Simulation summary

Compound & Symmetry & Theory & Distance to the next valence band [eV] \\
\hline
PbAlIO6 & P312 & r²SCAN & 1.25 \\
C21H14N4 & P-1 & r2SCAN+rVV10 & 0.05 \\
Mg2Li3F7 & Cmc2_1 & r²SCAN & 0.00 \\
C12H18BBrN3P & P-1 & r2SCAN+rVV10 & 0.32 \\
ZnCaH4 & Cmcm & r²SCAN & 0.10 \\
GaBiSrO4 & Cmcm & r²SCAN & 0.00 \\
Cd4Te3S & Pmm2 & r2SCAN+rVV10 & 0.06 \\
PtGeTe & P213 & r²SCAN & 0.52 \\
YPmTl2Se4 & P2/m & r2SCAN+rVV10 & 0.92 \\
ZnKAsSe3 & P2_1/m & r2SCAN+rVV10 & 0.15 \\
K2GeO2S & C2/m & r²SCAN & 0.01 \\
C20H11F2NO2 & P-1 & r2SCAN+rVV10 & 0.00 \\
K2PmBiSe4 & P2/m & r2SCAN+rVV10 & 0.20 \\
ThSr2F8 & I4/mmm & r²SCAN & 0.17 \\
C28H24N2O4S4 & P-1 & r2SCAN+rVV10 & 0.87 \\
GaTlP2S7 & C2 & r²SCAN & 0.17 \\
AuAsO4 & C2/c & r²SCAN & 0.20 \\
C3H6KNO5 & P2_1/c & r2SCAN+rVV10 & 0.00 \\
Cd2KP3O10 & P2_1/m & r²SCAN & 0.00 \\
BaNaBSe3 & C2/m & r2SCAN+rVV10 & 0.02 \\
CsK3Cu2As2 & Pm & r2SCAN+rVV10 & 0.29 \\
PaCs3Te4 & Cmmm & r2SCAN+rVV10 & 0.30 \\
TiK2OSe2 & C2/m & r2SCAN+rVV10 & 0.03 \\
Cr2Tl3NaO8 & P-3m1 & r²SCAN & 0.30 \\